Calculated properties

According to LAK ΔSCF on r2SCAN geometries, an O atom (neighbours Ga at 1.90 Å (which has 4 O), Zn at 1.95 Å (4 O), In at 2.18 Å (5 O), In at 2.36 Å (6 O); 2.63 Å from the defect) at an O vacancy (charge 0; the missing O was bonded to 1 In, 1 Ga and 2 Zn; nearest metals Ga at 1.5 Å, Zn at 1.5 Å, In at 2.2 Å, Zn at 2.5 Å and Zn at 3.6 Å) in a-InGaZnO₄ obtained at a quenching rate of 3 K ps⁻¹ (remark: not checked against measurements; a learned potential made the glass) has a core-electron binding energy shift ΔCEBE of O 1s from the O mean in the defect-free film of 0.39 eV.